First-principles data

| formula | symmetry | functional | volume [Å^3/atom] |
|---|---|---|---|
| Ba2TaZrO6 | #123 | PBEsol | 14.1 |
| PtNi5Al2 | #166 | PET-OMat-S (machine-learned potential) | 12.0 |